formula, space group, case, functional, "Ead (intact H2O, r2SCAN) [eV]"
ScGeSe, P4/nmm, (0 0 1)-oriented surface, r²SCAN, -0.54
HfGa2, I4_1/amd, (1 1 6)-oriented surface, r²SCAN, -0.95
AgGa2, P4/mmm, (001) surface, r²SCAN, -0.15
In5Te3, Cmcm, (1 1 0)-oriented surface, r²SCAN, -0.27
Hf2Ta2C3, C2/m, (3 1 -1)-oriented surface, r²SCAN, -0.80
Bi2AsTe, R-3m, (10-17) surface, r²SCAN, -0.23
GdTl, P4/mmm, (110) surface, r²SCAN, -0.86
HfTiSb, Pnma, (210) surface, r²SCAN, -0.88
Ti2Ge, P-62m, (11-21)-oriented surface, r²SCAN, -1.23
Ca3Zn2Sn3, Cmcm, (0 1 0)-oriented surface, r²SCAN, -0.87
Ag5Ga2, C2/c, (0 1 0)-oriented surface, r²SCAN, -0.32
Mn3Zn5, Cmmm, (2 2 1)-oriented surface, r²SCAN, -0.46